First-principles data

When Al4SbN3 [P2_1] is calculated with MS1, the formation energy is -0.82 eV per atom.
When ZnCd4STe4 [R3m] is calculated with Stillinger-Weber (force field) (remark: without LO-TO splitting), the highest phonon wavenumber at q = 0 (without LO–TO splitting) is 336 cm⁻¹.
We ran DFT-r2SCAN on SnO2 [P2_1] (remark: without LO-TO splitting) and found that its highest phonon wavenumber at q = 0 (without LO–TO splitting) is 933 cm⁻¹. Experimentally, SnO2 (rutile, P42/mnm) has a highest zone-centre phonon of 782 cm⁻¹ (single crystal, B2g).
When Pt5CdP [P4/mmm] is calculated with optB86b-vdW, the average DOS within approximately ±0.2 eV of the Fermi level is 0.449 states/eV per atom.